Compound & Symmetry & Method & Bulk modulus B [GPa] \\
\hline
Ge2Zn3O5 & Cm, no. 8 & PBEsol & 35 \\
Sc5YN6 & P2/m, no. 10 & MACE-MPA-0 (machine-learned potential) & 179 \\
ordered AlP0.2As0.4Sb0.4 & R3m, no. 160 & PBEsol & 65 \\
scandium sesquiselenide (Sc2Se3) & C2/c, no. 15 & PET-OMAD-S (machine-learned potential) & 50 \\
RbCdIrBr5Cl & P1, no. 1 & PBEsol & 15 \\
SrAl2SiSn & P3m1, no. 156 & PBEsol & 52 \\
Sc2MgSe4 & R3m, no. 160 & PBEsol & 58 \\
ordered LiAlS1.5Se0.5 & C2, no. 5 & PBEsol & 45 \\
BaGa2Se2Te2 & Cccm, no. 66 & HSE06 & 25 \\
Cd2Hg5Te7 & R3m & PBEsol & 42 \\
Sc6Ga2O & Fm-3m & PET-OMAD-S (machine-learned potential) & 82 \\
BaSr2Ca3As6 & R32 & LDA & 49 \\
YGaCO & P63mc, no. 186 & HSE06 & 160 \\
Sr5MgSe4S2 & C2/m, no. 12 & PET-MAD-S 1.6 (machine-learned potential) & 50 \\
ScZrBi & P4/nmm, no. 129 & HSE06 & 84 \\
Fe4Al3Si & P4/mmm, no. 123 & PBEsol & 206 \\
K2Ti2F4Br3Cl & I4mm & SevenNet-0 (machine-learned potential) & 39 \\
Ag4Cu3AuSb4 & I-42m, no. 121 & PBEsol & 96 \\
PdCu6Zn & P4/mmm, no. 123 & PBEsol & 165 \\
Zn4Se3Te & Cm & Stillinger-Weber (force field) & 74 \\
ZrAlC2 & P4/mmm, no. 123 & PET-OMAD-S (machine-learned potential) & 195 \\
Sr2PtCu3 & R-3m, no. 166 & MACE-MPA-0 (machine-learned potential) & 64 \\
KNaGa2Si2 & P4mm & PET-OMat-S (machine-learned potential) & 27 \\
Ge3C & R3m, no. 160 & PBEsol & 91 \\